Computed values

Crystal & Symmetry & System & Theory & Remark & Result \\
\hline
monoclinic hafnium oxide & P2$_{1}$/c, no. 14 & Ti at an interstitial site (Ti$_{i}$), μ$_{tot}$(q = -1) = 1 μB, μ$_{tot}$(q = -2) = 0 μB & HSE06 + one-dimensional multiphonon theory & such values missed their lab check badly, and real capture can be far faster & direct multiphonon capture cross-section at 300 K (electron capture at charge -1) 7.8e-18 cm²; direct multiphonon capture cross-section at 150 K (electron capture at charge -1) 7.6e-19 cm²; direct multiphonon capture cross-section at 450 K (electron capture at charge -1) 2.4e-17 cm²; direct multiphonon capture coefficient at 300 K (electron capture at charge -1) 7.3e-11 cm³/s; activation energy of the capture cross-section near 300 K (electron capture at charge -1) 0.08 eV \\
4H-silicon carbide & P6$_{3}$mc, no. 186 & Au at an interstitial site (Au$_{i}$), spin-polarized, total moment 0 μB at charge state +1 and 1 μB at charge state 0, not the lowest-energy structure but a metastable one at charge state +1 & r2SCAN + one-dimensional multiphonon theory with HSE06 coupling & one charge is never the lowest (negative U); from an extrapolated curve; such values missed their lab check badly, and real capture can be far faster & direct multiphonon capture cross-section at 300 K (electron capture at charge +1) 4.6e-14 cm² \\
β-silicon nitride & - & Ti at an interstitial site (Ti$_{i}$), μ$_{tot}$(q = -1) = 1 μB, μ$_{tot}$(q = -2) = 0 μB & HSE06 + one-dimensional multiphonon theory & one charge is never the lowest (negative U); a lower electronic state was found; such values missed their lab check badly, and real capture can be far faster & direct multiphonon capture cross-section at 300 K (electron capture at charge -1) 1.3e-17 cm²; direct multiphonon capture cross-section at 150 K (electron capture at charge -1) 2.1e-18 cm²; direct multiphonon capture cross-section at 450 K (electron capture at charge -1) 2.8e-17 cm²; direct multiphonon capture coefficient at 300 K (electron capture at charge -1) 1.8e-10 cm³/s; activation energy of the capture cross-section near 300 K (electron capture at charge -1) 0.06 eV \\
wurtzite GaN & P63mc & N on Ga's site, net spin 1 μB at charge +3 and 0 μB at charge +2 & r2SCAN + one-dimensional multiphonon theory with HSE06 coupling & one charge would lose its carrier to a band; the repulsion is overstated; such values missed their lab check badly, and real capture can be far faster & direct multiphonon capture cross-section at 300 K (hole capture at charge +2) 1.8e-23 cm² \\